Task: estimate the DFT (r2SCAN) result for La3Ni3Zn (Cmcm).
Answer: average QTAIM charge of La 1.11 e, average QTAIM charge of Ni -0.97 e and average QTAIM charge of Zn -0.42 e

Task: estimate the r2SCAN+U result for Rb2CeInBr6 (P21/c, #14).
Answer: average QTAIM charge of Rb 0.87 e, average QTAIM charge of Ce 1.98 e, average QTAIM charge of In 0.76 e and average QTAIM charge of Br -0.75 e

Q: What does DFT (r2SCAN) give for Dy-124 (Ba2DyCu4O8)?
A: The average QTAIM charge of Ba is 1.57 e, the average QTAIM charge of Dy is 2.20 e, the average QTAIM charge of Cu is 1.11 e and the average QTAIM charge of O is -1.22 e.

Task: estimate the DFT (r2SCAN) result for BaCu6Al12 (R-3m, #166).
Answer: average QTAIM charge of Ba 1.33 e, average QTAIM charge of Cu -2.75 e and average QTAIM charge of Al 1.26 e